| Formula | Case | Method | Remark | Result |
|---|---|---|---|---|
| clean RuAl(110) surface | surface Ru atom (bonded to 6 Al and 4 Ru, and to 2 C of the adsorbate; 0.2 Å above the adsorbate-free surface's top heavy atom) beside intact adsorbed tricarbonyl(1,3-cyclohexadiene)ruthenium, coverage 1.00 per nm² | RPBE ΔSCF on r2SCAN+rVV10 geometries | its lab check passed, but had no case like this | binding energy offset of the ruthenium 3d5/2 photoemission peak from the substrate's own peak 0.56 eV |
| bare Mo(110) | Ru atom (bonded to 7 C, and to 3 Mo of the surface) of intact adsorbed (benzene)(1,3-cyclohexadiene)ruthenium, coverage 0.89 per nm² | RPBE ΔSCF on r2SCAN+rVV10 geometries | not checked against measurements; partly dissociated, with a bond stretched by over 18%; less sure for a transition metal in a compound | core-level Ru 3d5/2 binding-energy shift (relative to Ru bonded to 10 C in gaseous Ru(C6H6)(chd), after adding the adsorbate-free surface's work function) -0.56 eV |